Simulation summary

Within r2SCAN on HSE06 geometries, nickel substituting for silicon in 4H-SiC in P63mc, No. 186 (4H polytype, charge -1, spin 3/2, on the hexagonal site of Si, about C3v symmetry, nucleus: Ni with 4 C at 1.97 to 1.99 Å, part of the defect and with the most spin) (remark: transition-metal guests' couplings missed their lab check; the orbital term is left out, and may be large) is found to have a ⁶¹Ni anisotropic hyperfine coupling (A∥ − A_iso)/2 of 0.35 MHz.